Formula	Case	Method	Result
beta-ZrF₄ (100)	top Zr atom (originally bonded to 6 F) carrying 3 CF3COO (the surface has 3 F fewer), 1.54 nm² cell	r2SCAN+rVV10	Bader charge of the Zr atom 2.91 e; total Bader charge of the ligands -2.05 e; outward displacement of the Zr atom -0.01 Å; length of the Zr atom's shortest bond to the surface 2.08 Å; number of the Zr atom's remaining bonds to the surface 5
3C-GaP	point defect Zr(Ga)	r2SCAN	Bader charge of the Zr atom (defect charge +1) 1.87 e; Bader charge of the Zr atom (defect charge 0) 1.67 e; Bader charge of the Zr atom (defect charge -1) 1.49 e
bare m-ZrO₂(1̄11) surface	top Zr atom (originally bonded to 6 O) carrying 1 Me2amd (the surface has 1 H on its O atoms; Me2amd = N,N'-dimethylacetamidinate), 1.33 nm² cell	r2SCAN+rVV10	Bader charge of the Zr atom 2.70 e; total Bader charge of the ligands -0.61 e; outward displacement of the Zr atom 0.08 Å; length of the Zr atom's shortest bond to the surface 2.11 Å; number of the Zr atom's remaining bonds to the surface 6
hawleyite (CdS)	point defect Zr(Cd)	r2SCAN	Bader charge of the Zr atom (defect charge +2) 2.15 e